Computed values

| Formula | Method | Remark | Result |
|---|---|---|---|
| F-43m GaP(110) on I-42d AgInTe2(110) | r2SCAN+rVV10 with HSE06 band edges | - | valence band step from AgInTe2 to GaP 0.02 eV; conduction band step from AgInTe2 to GaP 1.44 eV |
| Mg2Ge(110) deposited on BP(110) | r2SCAN+rVV10 with HSE06 band edges | - | valence band step from BP to Mg2Ge 0.70 eV; conduction band step from BP to Mg2Ge -0.83 eV |
| Te(10-10) deposited on Y2O3(110) | r2SCAN+rVV10 with HSE06 band edges | - | valence band step from Y2O3 to Te 2.40 eV; conduction band step from Y2O3 to Te -2.87 eV |
| I-42d CaGeN2(110) on P-6m2 InSe(0001) | r2SCAN+rVV10 with HSE06 band edges | - | valence band step from InSe to CaGeN2 0.28 eV; conduction band step from InSe to CaGeN2 3.18 eV |
| cubic CdS(100) deposited on ZnSnAs2(100), coincidence cell 2 | r2SCAN+rVV10 with dielectric-dependent hybrid r2SCAN band edges | not checked against measurements | valence band step from ZnSnAs2 to CdS -1.46 eV; conduction band step from ZnSnAs2 to CdS 0.51 eV |
| P63/mmc YSF(10-10) on P4mm BaTiO3(110) | r2SCAN+rVV10 with HSE06 band edges | - | valence band step from BaTiO3 to YSF 1.65 eV; conduction band step from BaTiO3 to YSF 1.90 eV |
| WS2(0001) deposited on Zn2PN3(100) | r2SCAN+rVV10 with HSE06 band edges | - | valence band step from Zn2PN3 to WS2 0.20 eV; conduction band step from Zn2PN3 to WS2 -2.51 eV |
| Ia-3 La2O3(110) on I-42d CdSiAs2(110) | r2SCAN+rVV10 with HSE06 band edges | - | valence band step from CdSiAs2 to La2O3 -2.68 eV; conduction band step from CdSiAs2 to La2O3 0.78 eV |
| Fm-3m SrCl2(111) on P63mc CdSe(10-10) | r2SCAN+rVV10 with HSE06 band edges | - | valence band step from CdSe to SrCl2 -2.33 eV; conduction band step from CdSe to SrCl2 2.86 eV |
| InGaP2(100) [zincblende (110)] deposited on CuBr(110) | r2SCAN+rVV10 with HSE06 band edges | not checked against measurements | valence band step from CuBr to InGaP2 0.26 eV; conduction band step from CuBr to InGaP2 -0.15 eV |
| NbO2(100) deposited on Ba2ZrO4(110) | r2SCAN+rVV10 with HSE06 band edges | - | valence band step from Ba2ZrO4 to NbO2 2.00 eV; conduction band step from Ba2ZrO4 to NbO2 -1.10 eV |
| Sb2Se3(100) deposited on SrBi2Ta2O9(100) | r2SCAN+rVV10 with HSE06 band edges | - | valence band step from SrBi2Ta2O9 to Sb2Se3 2.00 eV; conduction band step from SrBi2Ta2O9 to Sb2Se3 -0.40 eV |
| I-42d CdGeAs2(110) on I-42d CuInSe2(110) | r2SCAN+rVV10 with dielectric-dependent hybrid r2SCAN band edges | not checked against measurements | valence band step from CuInSe2 to CdGeAs2 0.29 eV; conduction band step from CuInSe2 to CdGeAs2 -0.03 eV |
| Bi2O2Se(103) deposited on Ge3N4(10-10) | r2SCAN+rVV10 with HSE06 band edges | - | valence band step from Ge3N4 to Bi2O2Se 0.41 eV |
| P41212 TeO2(101) on P63/mmc BN(0001) | r2SCAN+rVV10 with HSE06 band edges | - | valence band step from BN to TeO2 -0.18 eV; conduction band step from BN to TeO2 -1.58 eV |
| P42/m La2Pd2O5(110) on P63/mmc WS2(0001) | r2SCAN+rVV10 with HSE06 band edges | - | valence band step from WS2 to La2Pd2O5 -0.26 eV; conduction band step from WS2 to La2Pd2O5 1.09 eV |
| SnSe2(0001) deposited on TlF3(101) | r2SCAN+rVV10 with HSE06 band edges | - | valence band step from TlF3 to SnSe2 3.03 eV; conduction band step from TlF3 to SnSe2 1.06 eV |
| I-42d CdSnAs2(110) on P-4m2 InGaSb2(112) [zincblende (110)], fit 2 | r2SCAN+rVV10 | not checked against measurements | valence band step from InGaSb2 to CdSnAs2 -0.58 eV; conduction band step from InGaSb2 to CdSnAs2 -0.44 eV |
| HfSiO4(101) deposited on AlInP2(112) [zincblende (110)] | r2SCAN+rVV10 with HSE06 band edges | - | valence band step from AlInP2 to HfSiO4 -2.73 eV; conduction band step from AlInP2 to HfSiO4 2.37 eV |
| AlInAs2(001) [zincblende (100)] deposited on cubic CdSe(100), coincidence cell 4 | r2SCAN+rVV10 with dielectric-dependent hybrid r2SCAN band edges | not checked against measurements | valence band step from CdSe to AlInAs2 0.54 eV; conduction band step from CdSe to AlInAs2 0.38 eV |
| CaZn2P2(0001) deposited on CaGeN2(110) | r2SCAN+rVV10 with HSE06 band edges | - | valence band step from CaGeN2 to CaZn2P2 1.22 eV; conduction band step from CaGeN2 to CaZn2P2 -1.30 eV |
| P-4m2 InGaAs2(100) [zincblende (110)] on F-43m ZnSe(110) | r2SCAN+rVV10 | not checked against measurements | valence band step from ZnSe to InGaAs2 0.94 eV; conduction band step from ZnSe to InGaAs2 -0.60 eV |
| TeO3(10-11) deposited on SrCaSi(100) | r2SCAN+rVV10 with HSE06 band edges | - | valence band step from SrCaSi to TeO3 -2.17 eV; conduction band step from SrCaSi to TeO3 0.14 eV |
| F-43m ScPtSb(100) on P4mm BaTiO3(100) | r2SCAN+rVV10 with HSE06 band edges | - | valence band step from BaTiO3 to ScPtSb 3.51 eV; conduction band step from BaTiO3 to ScPtSb 1.00 eV |